DFT results

[optB88-vdW] In3GaAl3N7 (R3m), neutral In vacancy (site 3 of 3), 42-atom cell, from the pure elements (remark: doubtful: it includes the strain energy of another functional's geometry): formation energy = 5.57 eV
[HSE06] Ag3NbSe2Te2 (Cmm2, orthorhombic), neutral niobium-on-tellurium antisite defect, 32-atom simulation cell, with respect to the elemental phases (remark: doubtful: it includes the strain energy of another functional's geometry): formation energy = 5.33 eV
[HSE06] Ga3Al2PAs4 (P1, triclinic), neutral aluminum-on-arsenic antisite defect (site 4 of 4), 30-atom simulation cell, with respect to the elemental phases (remark: doubtful: it includes the strain energy of another functional's geometry): formation energy = 3.45 eV
[AM05] Hg2OCl (C2/c), neutral Hg vacancy (5-fold site), 32-atom cell, from the pure elements (remark: doubtful: it includes the strain energy of another functional's geometry): formation energy = 2.16 eV
[PBEsol] W3Rh5 (Amm2), neutral W vacancy (site 3 of 3), 32-atom cell, Rh-rich: formation energy = 2.01 eV
[HSE06] VMoPt4Si6 (Pm, monoclinic), neutral missing silicon atom (site 4 of 6), 24-atom simulation cell, with respect to the elemental phases (remark: doubtful: it includes the strain energy of another functional's geometry): formation energy = 3.34 eV
[TPSS] SrBPO5 (P3121), neutral O vacancy (next to 1 B and 1 P), 24-atom cell, from the pure elements (remark: doubtful: it includes the strain energy of another functional's geometry): formation energy = 4.73 eV
[r2SCAN] Fe4Co3Ni (R-3m, rhombohedral), neutral missing cobalt atom (site 2 of 2), 32-atom simulation cell, with respect to the elemental phases: formation energy = 1.66 eV
[PET-OMat-S (machine-learned potential)] VTa4NbC6 (P3m1, trigonal), neutral missing tantalum atom (site 1 of 4), 48-atom simulation cell, with respect to the elemental phases: formation energy = 4.28 eV
[rMS-RPBEl] LiAgBi2Se4 (P2/m, monoclinic), neutral missing bismuth atom (site 2 of 2), 32-atom simulation cell, with respect to the elemental phases (remark: doubtful: it includes the strain energy of another functional's geometry): formation energy = 2.11 eV
[HSE06] Sc3In3Al2N8 (P3m1, trigonal), neutral interstitial aluminum, 32-atom simulation cell, with respect to the elemental phases (remark: doubtful: it includes the strain energy of another functional's geometry): formation energy = 4.72 eV
[r2SCAN+SOC] HfTi3C2 (P-3m1), neutral C vacancy (next to 6 Ti), 36-atom cell, from the pure elements (remark: doubtful: it includes the strain energy of another functional's geometry): formation energy = 2.98 eV
[SOGGA] SrCa2LaNi (P4/mmm), neutral Ca vacancy, 30-atom cell, from the pure elements (remark: doubtful: it includes the strain energy of another functional's geometry): formation energy = 1.32 eV
[BLYP] CaPtP (P213, cubic), neutral nitrogen in an interstitial position, 24-atom simulation cell, with respect to the elemental phases (remark: doubtful: it includes the strain energy of another functional's geometry): formation energy = 0.65 eV
[LDA] Ba3Ta2TiO9 (P-3m1, trigonal), neutral missing tantalum atom, 45-atom simulation cell, with respect to the elemental phases (remark: doubtful: it includes the strain energy of another functional's geometry): formation energy = 2.83 eV
[PBEsol] CsAg3Se2 (C2/m, monoclinic), neutral missing selenium atom (site 2 of 2), 36-atom simulation cell, with respect to the elemental phases: formation energy = 1.59 eV